{"compound": "vanadium(IV) sulfate", "space_group": "C2/m, #12", "method": "r2SCAN+U+rVV10", "electron density-of-states effective mass [mₑ]": 7.5, "NC (300 K) [cm⁻³]": 5.2e+20, "ΔE to next CB (same spin) [eV]": 0.60, "separation between Ec↑ and Ec↓ [eV]": 0.98, "hole eff. mass [mₑ]": 22, "hole density-of-states effective mass [mₑ]": 20}
{"compound": "Ba4Fe3Se10", "space_group": "P21/c, #14", "method": "r2SCAN+rVV10", "electron density-of-states effective mass [mₑ]": 5.3, "NC (300 K) [cm⁻³]": 3.1e+20, "ΔE to next CB (same spin) [eV]": 0.00, "hole eff. mass [mₑ]": 0.92, "hole density-of-states effective mass [mₑ]": 2.0, "valence band effective density of states Nv at room temperature [cm⁻³]": 6.9e+19}
{"compound": "KSn2(AsO4)3", "space_group": "R-3c, #167", "method": "DFT (r2SCAN)", "electron density-of-states effective mass [mₑ]": 0.35, "NC (300 K) [cm⁻³]": 5.1e+18, "energy separation to the next conduction band [eV]": 1.86, "hole eff. mass [mₑ]": 3.3, "hole density-of-states effective mass [mₑ]": 3.3, "valence band effective density of states Nv at room temperature [cm⁻³]": 1.5e+20}
{"compound": "ZnScInTe3", "space_group": "Pnma, #62", "method": "r2SCAN+rVV10", "electron density-of-states effective mass [mₑ]": 1.6, "NC (300 K) [cm⁻³]": 5e+19, "energy separation to the next conduction band [eV]": 0.00, "hole eff. mass [mₑ]": 0.49, "hole density-of-states effective mass [mₑ]": 1.1, "valence band effective density of states Nv at room temperature [cm⁻³]": 2.8e+19}
{"compound": "Ce2O2Se", "space_group": "P-3m1", "method": "DFT (r2SCAN)", "electron density-of-states effective mass [mₑ]": 8.8, "NC (300 K) [cm⁻³]": 6.6e+20, "ΔE to next CB (same spin) [eV]": 0.01, "hole eff. mass [mₑ]": 36, "hole density-of-states effective mass [mₑ]": 29, "valence band effective density of states Nv at room temperature [cm⁻³]": 3.9e+21}
{"compound": "chalcopyrite lithium aluminum telluride", "method": "r2SCAN+rVV10", "electron density-of-states effective mass [mₑ]": 0.41, "NC (300 K) [cm⁻³]": 6.5e+18, "energy separation to the next conduction band [eV]": 0.48, "hole eff. mass [mₑ]": 0.73, "hole density-of-states effective mass [mₑ]": 0.74, "valence band effective density of states Nv at room temperature [cm⁻³]": 1.6e+19}
{"compound": "Ca4TbO(BO3)3", "space_group": "Cm", "method": "DFT (r2SCAN)", "electron density-of-states effective mass [mₑ]": 0.68, "NC (300 K) [cm⁻³]": 1.4e+19, "energy separation to the next conduction band [eV]": 0.69, "hole eff. mass [mₑ]": 3.7, "hole density-of-states effective mass [mₑ]": 4.2, "valence band effective density of states Nv at room temperature [cm⁻³]": 2.2e+20}
{"compound": "NaPmIn2I6", "space_group": "R3, #146", "method": "r2SCAN+rVV10", "electron density-of-states effective mass [mₑ]": 4.4, "NC (300 K) [cm⁻³]": 2.3e+20, "energy separation to the next conduction band [eV]": 0.00, "hole eff. mass [mₑ]": 2.2, "hole density-of-states effective mass [mₑ]": 2.5, "valence band effective density of states Nv at room temperature [cm⁻³]": 9.9e+19}
{"compound": "Rb4CuCd3F12", "space_group": "I4/mmm", "method": "DFT (r2SCAN)", "electron density-of-states effective mass [mₑ]": 13, "NC (300 K) [cm⁻³]": 1.2e+21, "ΔE to next CB (same spin) [eV]": 1.44, "separation between Ec↑ and Ec↓ [eV]": 1.49, "hole eff. mass [mₑ]": 3.7, "hole density-of-states effective mass [mₑ]": 2.1}
{"compound": "Cs2NiPuO6", "space_group": "C2/m, #12", "method": "r2SCAN+U", "electron density-of-states effective mass [mₑ]": 7.2, "NC (300 K) [cm⁻³]": 4.9e+20, "ΔE to next CB (same spin) [eV]": 0.12, "separation between Ec↑ and Ec↓ [eV]": 1.02, "hole eff. mass [mₑ]": 11, "hole density-of-states effective mass [mₑ]": 6.0}
{"compound": "Ca(HSeO3)2·H2O", "space_group": "P-1", "method": "DFT (r2SCAN)", "electron density-of-states effective mass [mₑ]": 2.6, "NC (300 K) [cm⁻³]": 1e+20, "energy separation to the next conduction band [eV]": 0.36, "hole eff. mass [mₑ]": 8.5, "hole density-of-states effective mass [mₑ]": 9.4, "valence band effective density of states Nv at room temperature [cm⁻³]": 7.2e+20}
{"compound": "KCoTiS3", "space_group": "P21/m, #11", "method": "DFT (r2SCAN)", "electron density-of-states effective mass [mₑ]": 1.5, "NC (300 K) [cm⁻³]": 4.8e+19, "ΔE to next CB (same spin) [eV]": 0.08, "hole eff. mass [mₑ]": 4.0, "hole density-of-states effective mass [mₑ]": 8.2, "valence band effective density of states Nv at room temperature [cm⁻³]": 5.9e+20}